Calculated properties

* HgZnAs2P2 (space group P21/c), (100) surface: DFT (r2SCAN) ionization energy 4.5 eV
* Cr₂CoB₂ (chromium cobalt boride) (space group P4/mbm): DFT (r2SCAN) magnetic moment 0.9 μB per atom
* SrTh₁₃RuS₁₃ (strontium thorium ruthenium sulfide) (space group Cmcm): r²SCAN+rVV10 volume 23 Å³ per atom
* Ge2 Li4 Mg1 Se6 Te1 (space group Cc): DFT (r2SCAN) magnetic moment 0.0 μB per atom
* As3 Cs1 O12 Zr2 (space group R3̄c): r²SCAN+rVV10 electrons' distance to the next band at their edge 0.18 eV, holes' least distance to the next band, among the states near their edge 0.00 eV, hole mass in the lightest direction 10.63 mₑ, hole mass in the heaviest direction 18.14 mₑ, distance from the holes' edge to the other spin's 0.00 eV, holes' distance to the next band at their edge 0.05 eV
* NiSc₇I₁₂ (nickel scandium iodide) (space group R3̄): r²SCAN+rVV10 shear modulus 18 GPa, Young's modulus 43 GPa
* MgTe2 (space group Pbca): r²SCAN+rVV10 density 5.22 g/cm³, energy above competing phases 24 meV/atom, cohesive energy 2.95 eV/atom
* BiAl₂S₄ (bismuth aluminum sulfide) (space group P4/nnc): hybrid DFT (HSE06) calculated least direct gap 3.50 eV, calculated band gap with spin-orbit coupling 2.37 eV